Calculated properties

| crystal | space group | method | remark | result |
|---|---|---|---|---|
| FeBC | P-6m2, #187 | MACE-MPA-0 (machine-learned potential) | without LO-TO splitting | highest-frequency Γ mode without LO–TO splitting 780 cm^-1 |
| CdSnAl4O8 | F-43m | DFT-PBE | doubtful | reciprocal of the direction-averaged inverse hole effective mass 1.298 m0 |